Simulation summary

Compound, Case, Method, Remark, "ΔE_B(Zn 1s, initial state) with respect to the pristine-film Zn average [eV]", "Zn 1s BE shift (initial state only, same atom, defective minus pristine) [eV]"
InGaZnO4 with an amorphous structure, "Zn atom (bonded to 5 O; 2.44 Å from the defect) at interstitial H (charge -1; as a hydroxyl; nearest metals Ga at 2.3 Å, Ga at 2.4 Å, Zn at 2.4 Å, In at 2.6 Å and Zn at 2.7 Å)", r²SCAN, "not checked against measurements; a learned potential made the glass; it may ionize in a larger cell; metals trap two of the electrons, and in HSE06 such forms are almost never as stable as charge +1; includes a lasting rearrangement of the glass; without the cell's charged background, about 0.2 eV higher per unit of positive charge; with the core hole its sign may differ", -0.11, 0.13